Calculated properties

Q: What does derived from AMSET without the carriers' screening of phonons (r²SCAN's bands fitted to HSE06's, with spin-orbit coupling), and from the phonons' Boltzmann equation (r²SCAN+rVV10) give for Au<sub>3</sub>La<sub>3</sub>Sb<sub>4</sub> (space group I-43d)?
A: The ZT_max (p-type, T = 900 K, κ<sub>ph</sub> scaled from 300 K) is 2.96.

Q: What does DFT-r2SCAN give for Ru3Rh7 (space group P-6m2)?
A: The B<sub>0</sub> is 297 GPa.

Q: What does r²SCAN's bands fitted to HSE06's (with spin-orbit coupling) give for CdBi<sub>4</sub>Te<sub>7</sub> (space group P-3m1)?
A: The bandgap of the input band structure (HSE06 with SOC) is 0.13 eV.

Task: estimate the DFT-r2SCAN result for AsCl<sub>2</sub>F (space group Pnma).
Answer: net magnetization 0.00 Bohr magnetons per atom